We ran r²SCAN on a Zn atom (bonded to 5 O; 3.19 Å from the defect) at an O vacancy holding one H (charge -1; as H on metal; the missing O was bonded to 2 Ga and 1 Zn; nearest metals Ga at 1.9 Å, Zn at 2.5 Å, Ga at 2.9 Å, Ga at 3.1 Å and In at 3.6 Å) in amorphous InGaZnO4 (a-InGaZnO4) (remark: such values missed their lab check; a learned potential made the glass; metals trap two of the electrons, and in HSE06 such forms are almost never as stable as charge +1; includes a lasting rearrangement of the glass) and found that its quadrupole coupling C_Q of ⁶⁷Zn is -9.7 MHz and its field-gradient asymmetry η is 0.84.
We ran r2SCAN + T-matrix and Boltzmann transport on Au_Al in alpha-alumina (R-3c, rhombohedral) (charge state +2, free-carrier scattering neglected, directionally averaged) (remark: this method missed its lab check on dopants that give free carriers; the defect's scattering is probably a little low; may not be converged in the phonon mesh) and found that its lattice thermal conductivity at 300 K (1e17 defects/cm³) is 39.5 W/(m K), its lattice thermal conductivity at 300 K (1e18 defects/cm³) is 39.1 W/(m K), its lattice thermal conductivity at 300 K (1e19 defects/cm³) is 36.3 W/(m K), its lattice thermal conductivity at 300 K (1e20 defects/cm³) is 24.9 W/(m K) and its lattice thermal conductivity at 300 K (1e21 defects/cm³) is 10.2 W/(m K).
When the aqueous cleavage of the In-O bond of In(OH)2(H2O)-OGa(OH)2(H2O) (a cluster model of an oxide of In, Ga, Zn or Sn, such as IGZO or ITO) by H3PO4 (3 extra explicit H2O, [etchant] = 1 M, incoming ligand coordinates to the metal first) is calculated with LC-ωPBE-D3(BJ)/SMD//B3LYP-D4 (remark: this method missed its lab check; the metal has fewer neighbors than in many solids, so may react far more easily than its film; the metal may hold too few waters; ωB97M-V's barriers on metals are below measured ones; forms with a further bridge, which can be much lower, were left out), the Gibbs energy barrier at 25 °C (largest rise from the reactants or any minimum reached first) is 44.7 kJ/mol and the log10 of the Eyring rate per bond in s⁻¹ (25 °C, 1 mol/L of etchant) is 5.0.
When the reaction O-H* + HfCp(NMe2)3 → O-Hf(C5H5)(NMe2)2* + HNMe2 (HfCp(NMe2)3 = (cyclopentadienyl)tris(dimethylamido)hafnium) at a full inhibitor layer of methanesulfonic acid (bound by MeSO3H + OH* → CH3SO3* + H2O; 4.2 per nm²), less one molecule per cell, on a-HfO2 (6.7 OH/nm²) (1.19 nm² surface unit cell, gas-phase pressure of 10 Pa) is calculated with transition-state theory on r2SCAN+rVV10 (remark: not checked against measurements; a spectator ligand has slipped on or left its metal; an unconfirmed saddle; one patch of a glass that a learned potential made; the reference layer relaxed to a lower form; with estimated vibrations), the Arrhenius activation energy of the reaction from the adsorbed state (250 °C) is 1.49 eV, the log10 of the prefactor of the reaction from the adsorbed state in s⁻¹ (250 °C) is 8.1, the log10 of the rate constant of the reaction from the adsorbed state in s⁻¹ (250 °C) is -6.3 and the log10 of the reaction probability per collision (250 °C) is -19.2.
When one impact of a neutral 35 eV Ar atom on Si(100)-(2×1), with one Cl on each dimer atom (incident along the normal, aimed at a point 0.1 Å from the highest atom, which is Cl, on a line that passes 0.10 Å from Cl 1.9 Å above the top and 0.67 Å from Si at the top, slab at 0 K) is calculated with r2SCAN molecular dynamics (remark: not checked against measurements; one trajectory, not a mean), the number of the slab's bonds left broken (between the atoms that remain, after relaxing) is 8 and the number of new bonds in the slab (between the atoms that remain, after relaxing) is 13.
When the Ar + Hf system (two neutral atoms in free space) (lowest state found, referenced to the free atoms) is calculated with scalar-relativistic ωB97M-V (remark: not checked against measurements; lacks spin-orbit coupling, which matters here), the interaction energy (1.6 Å apart) is 14.66 eV, the interaction energy (1.8 Å apart) is 7.028 eV, the interaction energy (2 Å apart) is 3.418 eV, the interaction energy (2.2 Å apart) is 1.721 eV, the interaction energy (2.4 Å apart) is 0.895 eV and the interaction energy (2.6 Å apart) is 0.505 eV.
We ran rev-vdW-DF2 on the H-transfer step from adsorbed CHCHC(O)CCHC to the Mo(110) surface, CHCHC(O)CCHC* → CCHC(O)CCHC* + H* (remark: this method missed its lab check) and found that its activation barrier from the adsorbed reactant is 0.88 eV.
We ran GGA-PBEsol on Ruddlesden-Popper Sr3Ti2O7 with 2 Zr for Ti in 2 formula units (lowest arrangement found, stress-free, space group P21, the ideal Ruddlesden-Popper cell's axes a ≤ b, single domain at 0 K and fixed strain) (remark: the same calculation in r2SCAN+rVV10 missed its lab check; a very soft mode makes the permittivity uncertain along one axis; functionals disagree on whether it's polar) and found that its mean static permittivity is 57.7, its static permittivity along a is 74.6, its static permittivity along b is 74.6 and its static permittivity along c is 23.8.
When the gas-phase dissociation WCl5(SH)⁺ → WCl4(SH) + Cl⁺ is calculated with ωB97M-V//ωB97X-D3(BJ) (remark: not checked against measurements), the dissociation energy at 0 K is 5.43 eV.
We ran PBEsol ΔSCF on r2SCAN+rVV10 geometries on an N atom (in C4H12HfN2; bonded to 2 C and Hf, and to Zn of the surface; one of 2 alike) of the adsorbed product of the step Hf(NMe2)3* → Hf(NMe2)2* + NMe2* (earlier: Hf(NMe2)4 dissociates at its bond to NMe2) on bare wurtzite ZnO(10-10) surface (adsorption density 0.75 nm⁻²) (remark: not checked against measurements; the product may have lower forms) and found that its core-level N 1s binding-energy shift (relative to N bonded to 2 C and Hf in gaseous Hf(NMe2)4) is 0.38 eV.
We ran RPBE//rev-vdW-DF2 on the reaction TaCp(CO)* → Ta(Cp)* + CO* on N-terminated ε-TaN(10-11) (remark: this method puts whole depositions too far uphill) and found that its reaction energy (each species adsorbed separately) is 1.13 eV.
We ran HSE06 ΔSCF on r2SCAN+rVV10 geometries on a Cl atom (in Cl3H3HfO4Ta; bonded to Hf; accepting an H bond from O; one of 3 alike) of the adsorbed product of the step Ta-O-H* + HfCl4 → Ta-O-HfCl3* + HCl (earlier: TaCl5 binds at O-H and loses Cl as HCl, then H2O replaces the grafted group's Cl with OH, releasing HCl (four times)) on hydroxylated α-cristobalite SiO2(101) (single silanols, 4.9 OH/nm²) (adsorption density 0.61 nm⁻²) (remark: not checked against measurements; the product may have lower forms) and found that its core-level Cl 2p3/2 binding-energy shift (relative to Cl bonded to Hf in gaseous HfCl4) is -1.68 eV.
We ran harmonic transition-state theory on RPBE//rev-vdW-DF2 on C2H5* → C2H4* + H* on the Si-terminated Mo3Si(110) surface and found that its log10 of the forward rate constant in s⁻¹ (200 °C) is -0.7, its log10 of the forward rate constant in s⁻¹ (300 °C) is 1.5, its log10 of the forward rate constant in s⁻¹ (400 °C) is 3.1 and its log10 of the backward rate constant in s⁻¹ (300 °C, per site at unit coverages) is 10.0.
We ran r²SCAN on the (F_O + V_Ga) complex in β-gallium oxide (charge -2, on the Ga site with 4 O at 1.84 to 1.87 Å, the Ga site with 4 O at 1.84 to 1.87 Å, the Ga site with 4 O at 1.84 to 1.87 Å and the O site with 3 Ga at 1.84 to 1.94 Å, atom: F with 2 Ga at 1.96 Å and 1 O at 2.55 Å, part of the defect) and found that its Bader charge of F (ground state) is -0.77 e.
We ran a collision-limit estimate on ωB97M-V//PBE0-D3(BJ) on the gas-phase reaction YCp2(NiPr2) → YCp2 + NiPr2 (remark: not checked against measurements) and found that its log10 of an upper bound on the high-pressure rate constant in s⁻¹ (200 °C) is -19.3, its log10 of an upper bound on the high-pressure rate constant in s⁻¹ (300 °C) is -12.3 and its log10 of an upper bound on the high-pressure rate constant in s⁻¹ (400 °C) is -7.4.
When copper hopping between interstitial positions in HfB2 (hafnium diboride) (P6/mmm, hexagonal) is calculated with RPBE on r2SCAN geometries (remark: not checked against measurements), the migration barrier (within the (001) plane) is 2.79 eV, the migration barrier (in all three dimensions) is 2.91 eV, the energy of the true interstitial above the lowest form, where it takes a host atom's site is 2.39 eV and the migration barrier as a true interstitial, never resting on a host atom's site is 0.40 eV.
We ran HSE on a Si atom (bonded to 4 N at 1.68 to 1.82 Å; 0.0 Å from the defect's centre; 6.4 Å into the amorphous Si3N4 from the interface) at a Si dangling bond (backed by three N) (charge +1; 6.4 Å into the amorphous Si3N4 from the interface) in a stack of SiO2-covered Si3N4 (remark: one small model of the interface) and found that its intrinsic-atomic-orbital (IAO) charge of Si (ground state) is 1.48 e.
When interstitial Ru in amorphous HfAl2O5 (-1 charge state, Fermi level at the middle of the gap, averaged over supercells using the most stable site in each) is calculated with r²SCAN (remark: not checked against measurements; a learned potential made the glass; the glass settled further in some cells), the solution energy (against bulk Ru) is 4.56 eV and the solution energy (against a free Ru atom) is -1.72 eV.
We ran rev-vdW-DF2//r2SCAN+rVV10 on the reaction Hf(MeCp)2Me(OMe) → Hf(MeCp)2(OMe)* + Me* (Hf(MeCp)2Me(OMe) = methoxo(methyl)bis(methylcyclopentadienyl)hafnium) at a full inhibitor layer of ethanol (bound by EtOH → C2H5O* + ½ H2; 5.7 per nm²) on clean ruthenium (0001) surface (A = 1.57 nm² per cell) (remark: not checked against measurements; a product has no bond to the surface, and might desorb; the inhibitors move aside, over an unknown barrier) and found that its reaction energy (from the separated reactants to the adsorbed products) is 0.69 eV.
We ran transition-state theory on optB88-vdW//r2SCAN+rVV10 on the reaction [C2H3O2]* + Ru(chd)(CO)3 → [C2H3O2]Ru(chd)(CO)2* + CO (Ru(chd)(CO)3 = tricarbonyl(1,3-cyclohexadiene)ruthenium) at a full inhibitor layer of acetic acid (bound by AcOH + NH2* → C2H3O2* + NH3; 4.3 per nm²), less one molecule per cell, on amorphous Si3N4 with surface densities of 4.3 NH2 and 4.3 NH per nm² (1.16 nm² surface unit cell, gas-phase pressure of 10 Pa) (remark: not checked against measurements; from a constrained structure, not a true saddle; its edge-sharing tetrahedra may be unusually reactive; one patch of a glass that a learned potential made; the slab has a lower form; with estimated vibrations) and found that its log10 of the rate constant of the reaction from the adsorbed state in s⁻¹ (250 °C) is -4.1.
We ran ωB97X-D3(BJ) on gaseous GaH3(PMe3)⁻ (doublet, in loosely held pieces, anion of: trihydrido(trimethylphosphine)gallium) (remark: the ion is at best metastable) and found that its zero-point energy is 3.577 eV.
When the reaction cyclo[C(CH2CH3)CH2CH2CH2CH]* → cyclo[C(CH2CH3)CH2CH2CHCH]* + H* on Ir(111) is calculated with harmonic transition-state theory on RPBE//rev-vdW-DF2, the log10 of the backward rate constant in s⁻¹ (300 °C, per site at unit coverages) is 6.1 and the log10 of the reaction probability per collision from the gas (300 °C) is -12.4.
When Na-In co-doped wurtzite ZnO with 8.33% Na and 8.33% In on the cation sites (fully relaxed, single Zn40Na4In4O48 SQS, single domain) is calculated with GGA-PBEsol (remark: not checked against measurements; the gap is narrow, which makes responses unsure), the elastic constant C11 is 179 GPa, the elastic constant C12 is 110 GPa, the elastic constant C13 is 97 GPa, the elastic constant C33 is 172 GPa and the elastic constant C44 is 33 GPa.
We ran harmonic transition-state theory on rev-vdW-DF2 on the reaction CH3I* → CH3* + I* on Si-terminated tetragonal MoSi2(112) (remark: this method missed its lab check on barriers) and found that its log10 of the forward rate constant in s⁻¹ (200 °C) is 7.3, its log10 of the forward rate constant in s⁻¹ (300 °C) is 8.2, its log10 of the forward rate constant in s⁻¹ (400 °C) is 8.7, its log10 of the backward rate constant in s⁻¹ (300 °C, per site at unit coverages) is -9.4 and its log10 of the reaction probability per collision from the gas (300 °C) is -2.4.
When an isolated pair of neutral Cu and Ru atoms (lowest electronic state found, head-on collision, by centre-of-mass energy) is calculated with scalar-relativistic LDA (remark: not checked against measurements), the distance of closest approach (at 1000 eV) is 0.606 Å and the distance of closest approach (at 3000 eV) is 0.4332 Å.
We ran r²SCAN on a free-standing 4.97 nm thick (0001) film of Os (P63/mmc) (23 atomic layers, 300 K, current along [11-20], by projection on atomic spheres) and found that its share of the ballistic conductance (layer 1 from the top) is 6.1 %, its share of the ballistic conductance (layer 2 from the top) is 3.9 %, its share of the ballistic conductance (layer 3 from the top) is 4.2 %, its share of the ballistic conductance (layer 4 from the top) is 4.3 %, its share of the ballistic conductance (layer 5 from the top) is 4.2 % and its share of the ballistic conductance (layer 6 from the top) is 4.1 %.
We ran LC-ωPBE-D3(BJ)/SMD//B3LYP-D4 on Si–O bond cleavage in Si(OSiH3)(OH)2-OSiH3 (a cluster model of SiO2) by HF in aqueous solution (no further explicit waters, etchant at 1 mol/L, associative path) (remark: this method missed its lab check) and found that its Gibbs energy barrier at 25 °C (largest rise from the reactants or any minimum reached first) is 101.9 kJ/mol and its log10 of the Eyring rate per bond in s⁻¹ (25 °C, 1 mol/L of etchant) is -5.1.
We ran r2SCAN with half a core hole on an O atom (neighbours Zn at 1.93 Å (which has 2 O), Zn at 2.05 Å (4 O), In at 2.14 Å (5 O), In at 2.15 Å (5 O); 3.14 Å from the defect) at an O vacancy (charge 0; the missing O was bonded to 1 In and 3 Zn; nearest metals Zn at 1.5 Å, Zn at 1.7 Å, Zn at 1.8 Å, In at 2.3 Å and Zn at 3.3 Å) in non-crystalline In–Ga–Zn oxide with [In]:[Ga]:[Zn] = 1:1:4 (spectral broadening 1 eV, measured ZnO peak used as the energy calibration standard) (remark: not checked against measurements; a learned potential made the glass) and found that its peak cross-section of the O K-edge absorption (1st of 3 peaks) is 0.89 Mb, its peak cross-section of the O K-edge absorption (2nd of 3 peaks) is 1.00 Mb and its peak cross-section of the O K-edge absorption (3rd of 3 peaks) is 0.51 Mb.
When one boron atom captured by a single vacancy in Cu (copper) (Fm-3m, cubic) (equilibrium vacancies, 1 bar B2H6 + 1 bar H2, compound formation excluded) is calculated with r2SCAN+rVV10 on rescaled r2SCAN geometries (remark: not checked against measurements; beyond the dilute limit, so only a formal value), the log10 of the solubility in B atoms per host atom (800 °C) is 0.1.
When an ordered monolayer of the thiol C11H24S (R-SH → RS* + ½ H2, R = undecyl) on bare (100) surface of TiN (molecules packed at 3.2 per nm², 2 to a cell) is calculated with rev-vdW-DF2 (remark: not checked against measurements), the reaction energy per molecule (from the uncoated surface and the gas, negative if favourable) is -2.00 eV, the reaction energy per area (from the uncoated surface and the gas, negative if favourable) is -6.4 eV/nm² and the work function of the uncoated surface is 3.18 eV.
When MoOF4 adsorbed on bare Co(0001) (0.84 nm² cell, gas at 10 Pa) is calculated with transition-state theory on optB88-vdW//r2SCAN+rVV10 (remark: not checked against measurements; the adsorbed molecule has a nearly broken bond), the log10 of the equilibrium fractional coverage by the intact molecule, ignoring reactions (250 °C) is -2.0.
When an isolated pair of neutral Ar and V atoms (lowest electronic state found, spin-unrestricted) is calculated with scalar-relativistic ωB97M-V (remark: unlike r2SCAN's), the net number of unpaired spins (0.25 Å apart) is 1, the net number of unpaired spins (1.1 Å apart) is 3, the net number of unpaired spins (1.3 Å apart) is 3, the net number of unpaired spins (1.4 Å apart) is 3, the net number of unpaired spins (1.5 Å apart) is 3 and the net number of unpaired spins (1.6 Å apart) is 3.